First-principles data

| formula | case | theory | remark | thermochemical threshold energy at 0 K [eV] |
|---|---|---|---|---|
| gas-phase dissociative electron attachment e⁻ + WO2Et2 → WO2Et + C2H5⁻ | - | CCSD(T)//ωB97X-D3(BJ) | not checked against measurements | 3.43 |
| the gas-phase dissociative electron attachment e⁻ + WCl5(NiPr2) → WCl4(NiPr2)⁻ + Cl | - | r²SCAN-D4//ωB97X-D3(BJ) | not checked against measurements | -0.28 |
| InCl2(CF3COCHCOCF3) + e⁻ → InCl2 + [CF3COCHCOCF3]⁺ (rearranged) + 2 e⁻, gas phase | hfac: hexafluoroacetylacetonato | ωB97M-V//ωB97X-D3(BJ) | not checked against measurements | 13.77 |
| gas-phase dissociative ionization e⁻ + VH(vinyl)3 → VH(vinyl)2⁺ (rearranged) + C2H3 + 2 e⁻ | - | PBE0-D3(BJ)//ωB97X-D3(BJ) | not checked against measurements | 7.72 |
| the gas-phase ion-pair formation e⁻ + La(OH)(OEt)2 → La(OEt)2⁺ + OH⁻ + e⁻ | - | CCSD(T)//ωB97X-D3(BJ) | not checked against measurements | 8.10 |
| gas-phase ion-pair formation e⁻ + Co(MeCp)(C4H6) → Co(C4H6)⁺ + MeCp⁻ + e⁻ | ligand: butadiene | B2GP-PLYP-D3(BJ)//ωB97X-D3(BJ) | not checked against measurements | 9.57 |
| gas-phase dissociative electron attachment e⁻ + As(NEt2)2(OH) → As(NEt2)(OH)⁻ + NEt2 | - | B2GP-PLYP-D3(BJ)//ωB97X-D3(BJ) | not checked against measurements | 1.70 |
| gas-phase dissociative ionization e⁻ + Cu(nacnac)(N2) → Cu(nacnac) + N2⁺ + 2 e⁻ | nacnac: N,N'-dimethyl-2,4-pentanediiminato | B2GP-PLYP-D3(BJ)//ωB97X-D3(BJ) | not checked against measurements | 16.20 |
| gas-phase dissociative ionization e⁻ + LaEt3 → LaEt2⁺ + C2H5 + 2 e⁻ | - | r²SCAN-D4//ωB97X-D3(BJ) | not checked against measurements | 7.12 |
| gas-phase dissociative ionization e⁻ + Mg(EtCp)(OH) → Mg(OH)⁺ + EtCp + 2 e⁻ | - | CCSD(T)//ωB97X-D3(BJ) | not checked against measurements | 10.90 |
| gas-phase dissociative electron attachment e⁻ + IrCp(CO) → IrCp⁻ + CO | - | CCSD(T)//ωB97X-D3(BJ) | not checked against measurements; a ground state's spin is unsure | 1.60 |
| gas-phase ion-pair formation e⁻ + MgCp(vinyl) → Mg(vinyl)⁺ + Cp⁻ + e⁻ | - | B2GP-PLYP-D3(BJ)//ωB97X-D3(BJ) | not checked against measurements | 8.49 |
| gas-phase dissociative electron attachment e⁻ + LaCl3(NMe3) → LaCl2(NMe3) + Cl⁻ | - | PBE0-D3(BJ)//ωB97X-D3(BJ) | not checked against measurements | 2.06 |
| gas-phase dissociative electron attachment e⁻ + P(NMe2)3 → P(NMe2)2 + NMe2⁻ | - | CCSD(T)//ωB97X-D3(BJ) | not checked against measurements | 2.50 |
| gas-phase dissociative ionization e⁻ + MgCp(iPr) → MgCp + iPr⁺ + 2 e⁻ | - | B2GP-PLYP-D3(BJ)//ωB97X-D3(BJ) | not checked against measurements | 9.50 |
| gas-phase ion-pair formation e⁻ + TiCl3(hmds) → TiCl3⁻ + hmds⁺ (rearranged) + e⁻ | hmds: bis(trimethylsilyl)amido | B2GP-PLYP-D3(BJ)//ωB97X-D3(BJ) | not checked against measurements | 7.70 |
| gas-phase dissociative ionization e⁻ + W(CO)5(py) → W(CO)4(py) + CO⁺ + 2 e⁻ | py: pyridine | ωB97M-V//ωB97X-D3(BJ) | not checked against measurements | 15.92 |
| gas-phase dissociative electron attachment e⁻ + BMe2(acac) → BMe(acac)⁻ + CH3 | acac: acetylacetonato | B2GP-PLYP-D3(BJ)//ωB97X-D3(BJ) | not checked against measurements | 2.28 |
| gas-phase dissociative electron attachment e⁻ + CoCp(py) → CoCp⁻ + pyridine | py: pyridine | ωB97M-V//ωB97X-D3(BJ) | not checked against measurements; a structure keeps a stray imaginary mode | 0.72 |
| gas-phase dissociative ionization e⁻ + S(NHMe)(NEtMe) → S(NEtMe)⁺ + NHMe + 2 e⁻ | - | ωB97M-V//ωB97X-D3(BJ) | not checked against measurements | 9.82 |
| the gas-phase dissociative ionization e⁻ + Sc(OH)(OEt)2 → Sc(OH)(OEt) + OEt⁺ (rearranged) + 2 e⁻ | - | PBE0-D3(BJ)//ωB97X-D3(BJ) | not checked against measurements | 11.06 |
| gas-phase dissociative ionization e⁻ + BMe2(OCH2CF3) → BMe2⁺ + OCH2CF3 + 2 e⁻ | - | CCSD(T)//ωB97X-D3(BJ) | not checked against measurements | 12.05 |
| gas-phase dissociative electron attachment e⁻ + Sn(MeCp)2 → Sn(MeCp)⁻ (rearranged) + MeCp | - | PBE0-D3(BJ)//ωB97X-D3(BJ) | not checked against measurements | 1.80 |
| the gas-phase ion-pair formation e⁻ + Pt(C2Me2)(CO)2 → Pt(C2Me2)(CO)⁻ + CO⁺ + e⁻ | C2Me2: 2-butyne | PBE0-D3(BJ)//ωB97X-D3(BJ) | not checked against measurements | 14.69 |
| gas-phase dissociative ionization e⁻ + Pt(OH)(hfac) → Pt(OH)⁺ + hfac + 2 e⁻ | hfac: hexafluoroacetylacetonato | B2GP-PLYP-D3(BJ)//ωB97X-D3(BJ) | not checked against measurements | 13.02 |
| gas-phase reaction e + ReOF5 → ReF5 + O⁺ + 2e | - | CCSD(T)//ωB97X-D3(BJ) | not checked against measurements; some of this molecule's thresholds have a large triples correction | 18.57 |
| gas-phase dissociative ionization e⁻ + Zn(SMe) → Zn + SMe⁺ (rearranged) + 2 e⁻ | - | CCSD(T)//ωB97X-D3(BJ) | not checked against measurements | 8.83 |
| gas-phase dissociative electron attachment e⁻ + MgCp(iPr) → Mg(iPr)⁻ + Cp | - | PBE0-D3(BJ)//ωB97X-D3(BJ) | not checked against measurements | 2.58 |
| the gas-phase dissociative electron attachment e⁻ + WF4(NH2) → WF4⁻ + NH2 | - | CCSD(T)//ωB97X-D3(BJ) | not checked against measurements | 1.49 |
| gas-phase dissociative ionization e⁻ + RuCpH(CO) → RuCp(CO) + H⁺ + 2 e⁻ | - | CCSD(T)//ωB97X-D3(BJ) | not checked against measurements; some of this molecule's thresholds have a large triples correction | 16.66 |
| gas-phase dissociative electron attachment e⁻ + InMe2(iPr-amd) → InMe(iPr-amd)⁻ + CH3 | iPr-amd: N,N'-diisopropylacetamidinato | PBE0-D3(BJ)//ωB97X-D3(BJ) | not checked against measurements | 1.54 |
| the gas-phase dissociative electron attachment e⁻ + SnMe2(OMe)2 → SnMe(OMe)2⁻ + CH3 | - | CCSD(T)//ωB97X-D3(BJ) | not checked against measurements | 0.46 |